Simulation summary

Crystal; System; Functional; Remark; Result
Zn on Hf's site near the interface of amorphous HfO2 on amorphous In3GaZn2O8; 2.0 Å into the amorphous HfO2 from interface 1, at a site bonded to 8 O; TASK; "one site in one model; one charge is only metastable; includes a wider rearrangement of the stack; involves a charge at which the stack's own anions bond to each other; the same calculation in HSE06 missed its lab check"; thermodynamic charge-state transition energy (+1/0) measured from the valence band top of amorphous In₃GaZn₂O₈ -0.16 eV
interstitial oxygen near the interface between amorphous Al₂O₃ and the underlying amorphous In₃GaZn₂O₈; 5.6 Å deep in the a-Al₂O₃ layer measured from interface 1, with bonds to 1 Al and 1 O when charged 0, and to 3 Al when charged -2; r²SCAN; "one site in one model; the same calculation in HSE06 missed its lab check"; thermodynamic charge-state transition energy (0/-2) measured from the valence band top of amorphous In₃GaZn₂O₈ 1.04 eV